First-principles data

With BEEF-vdW, we obtain for Pt2Rh3Au4 (Fmm2) a formation energy per atom of 0.13 eV/atom.
With PET-OMat-S (machine-learned potential), we obtain for Hf4Nb4InSn (Cmmm) a formation energy per atom of -0.16 eV/atom.
Calculations on MgAl2SnO6 (P-3m1) with r2SCAN+D3(BJ) yield a formation energy per atom of -2.67 eV/atom.
With r2SCAN, we obtain for Al2CS (P-4m2) a formation energy per atom of -0.71 eV/atom.
Calculations on CaMgSe2 (P4/mmm) with PBEsol+D3 yield a formation energy per atom of -1.63 eV/atom.
With r2SCAN+SOC, we obtain for MgZnSn2P3Sb (P1) a formation energy per atom of -0.26 eV/atom.
Calculations on BaMgAsF (P4/nmm) with HSE06 yield a formation energy per atom of -2.23 eV/atom.
With HSE06, we obtain for TaV2Mo3 (Cmmm) (remark: doubtful: it includes the strain energy of another functional's geometry) a formation energy per atom of -0.13 eV/atom.
With r2SCAN, we obtain for Ti3Co2Ga3 (P-62m) a formation energy per atom of -0.48 eV/atom.
Calculations on RbAlTe2 (I4/mcm) with r2SCAN yield a formation energy per atom of -0.97 eV/atom.
Calculations on Sc4Al3N7 (R3m) with BEEF-vdW yield a formation energy per atom of -1.52 eV/atom.
With PET-MAD-S 1.6 (machine-learned potential), we obtain for AgBaF3 (Pm-3m) a formation energy per atom of -2.66 eV/atom.
Calculations on Mo4WRu3 (I4/mmm) with SCAN yield a formation energy per atom of 0.24 eV/atom.
With PBEsol, we obtain for eta-Hf3N2 (R-3m) a formation energy per atom of -1.57 eV/atom.
Calculations on PbGeSi6 (R3m) with AM05 yield a formation energy per atom of 0.17 eV/atom.
Calculations on MgHf2Sn (P4/mmm) with PET-MAD-S 1.6 (machine-learned potential) yield a formation energy per atom of -0.21 eV/atom.